Crystal  System  Theory  Remark  Energy relative to the polar Pca21 phase [meV per formula unit]
vacancy-compensated Pr-doped HfO2 in the antipolar Pbca structure, 12.5% Pr on cation sites, 3.12% V_O on O sites  unstressed, disorder represented by a single Hf28Pr4O62 quasirandom cell  r2SCAN  not checked against measurements; the polar phase is strongly distorted  -3.9
Sr,Mo co-doped antipolar orthorhombic Pbca HfO2 with 6.25% Sr and 6.25% Mo on the cation sites  unstressed, disorder represented by a single Hf28Sr2Mo2O64 quasirandom cell  HSE06 on r²SCAN+rVV10 geometries  not checked against measurements  -5.2
S-for-anion substituted P42/nmc Hf0.5Zr0.5O2, 1.56% of the anion sites  unstressed, disorder represented by a single Hf16Zr16O63S quasirandom cell  LDA  the same calculation in r2SCAN+rVV10 missed its lab check  54.5
vacancy-compensated Sc-doped Hf0.75Zr0.25O2 in the antipolar Pbca structure, 6.25% Sc on cation sites, 1.56% V_O on O sites  unstressed, disorder represented by a single Hf23Zr7Sc2O63 quasirandom cell  HSE06 on r²SCAN+rVV10 geometries  not checked against measurements  -9.7
ZrO2:Al (monoclinic P21/c, Al = 12.5% of cations, compensating V_O = 3.12% of O sites, adjacent cation planes ⊥ polar-phase b filled sequentially with Al)  Zr28Al4O62 periodic cell, no epitaxial constraint, relaxed lattice  HSE06 on r²SCAN+rVV10 geometries  not checked against measurements; the polar phase is strongly distorted; the monoclinic phase is strongly distorted  -64.4
Gd,F-codoped monoclinic Hf0.5Zr0.5O2 (P21/c) with Gd on 12.5% of cation sites and F on 6.25% of anion sites  unstressed, disorder represented by a single Hf14Zr14Gd4O60F4 quasirandom cell  LDA  not checked against measurements  -31.7
non-polar orthorhombic (Pbcn) Hf0.5Zr0.5O2 with N on 1.56% of the anion sites and F on 1.56% of the anion sites  unstressed, disorder represented by a single Hf16Zr16O62NF quasirandom cell  HSE06 on r²SCAN+rVV10 geometries  not checked against measurements  29.9
charge-compensated Ba-doped tetragonal Hf0.75Zr0.25O2 (P42/nmc) with Ba on 3.12% of cation sites and vacancies on 1.56% of O sites  unstressed, disorder represented by a single Hf23Zr8BaO63 quasirandom cell  r²SCAN+rVV10  this method missed its lab check; the tetragonal cell is distorted, and is tetragonal only on average  48.3
monoclinic (P21/c) Hf0.75Zr0.25O2 with Ge on 6.25% of the cation sites  stress-free, one quasi-random Hf23Zr7Ge2O64 cell  PBEsol  not checked against measurements  -53.2
charge-compensated Gd-doped tetragonal Hf0.75Zr0.25O2 (P42/nmc) with Gd on 12.5% of cation sites and vacancies on 3.12% of O sites  unstressed, disorder represented by a single Hf21Zr7Gd4O62 quasirandom cell  LDA  the same calculation in r2SCAN+rVV10 missed its lab check; nearer to cubic than to tetragonal  -23.4
Si-Ce co-doped m-ZrO2 (P21/c), 6.25 cat% Si and 6.25 cat% Ce  unstressed, disorder represented by a single Zr28Si2Ce2O64 quasirandom cell  LDA  not checked against measurements; the monoclinic phase is strongly distorted  -39.2
Al-Mo co-doped Pbcn HfO2 (6.25 cat.% Al, 3.12 cat.% Mo)  unstressed, disorder represented by a single Hf29Al2MoO64 quasirandom cell  r²SCAN+rVV10  not checked against measurements  28.4
vacancy-compensated Ho-doped ZrO2 in the antipolar Pbca structure, 12.5% Ho on cation sites, 3.12% V_O on O sites  unstressed, disorder represented by a single Zr28Ho4O62 quasirandom cell  HSE06 on r²SCAN+rVV10 geometries  not checked against measurements; a more distorted form of the stress-free polar phase is lower  -12.8
antipolar orthorhombic (Pbca) Hf0.5Zr0.5O2 with C on 1.56% of the anion sites and compensating vacancies on 1.56% of the O sites  stress-free, one quasi-random Hf16Zr16CO62 cell  HSE06 on r²SCAN+rVV10 geometries  not checked against measurements  -6.6
monoclinic (P21/c) Hf0.5Zr0.5O2 with Mg on 6.25% of the cation sites and Nb on 12.5% of the cation sites  stress-free, one quasi-random Hf13Zr13Nb4Mg2O64 cell  LDA  not checked against measurements  -57.0
monoclinic (P21/c) Hf0.5Zr0.5O2 with Pr on 6.25% of the cation sites and compensating vacancies on 1.56% of the O sites  stress-free, one quasi-random Hf15Zr15Pr2O63 cell  r²SCAN+rVV10  not checked against measurements  -14.3